Crystal; Symmetry; Theory; Result
monoclinic NaCr2Cl6 (sodium chromium chloride); C2/m; r²SCAN+U; "mean Bader charge (Na) 0.90 e; mean Bader charge (Cr) 1.56 e; mean Bader charge (Cl) -0.67 e"
orthorhombic FO2V; Pbcm; r²SCAN+rVV10 shifted to the HSE06 gap; "refractive index at 589 nm (along a) 2.10; refractive index at 589 nm (along b) 1.87; refractive index at 589 nm (along c) 2.07"
cubic Rh-Ni-Ga compound Rh2NiGa; Fm-3m; r2SCAN; "plasma frequency 4.65 eV; rms Fermi velocity 3.44 ×10⁵ m/s; resistivity times mean free path 11.9 ×10⁻¹⁶ Ω m²; spin polarisation of current 55 %"
monoclinic C6H4ClNO3; P21/c; r²SCAN+rVV10 shifted to the HSE06 gap; "refractive index at long wavelengths 1.83; electronic permittivity 3.33; refractive index at 589 nm 1.89; birefringence at long wavelengths 0.541; birefringence at 589 nm 0.626; Abbe number 17"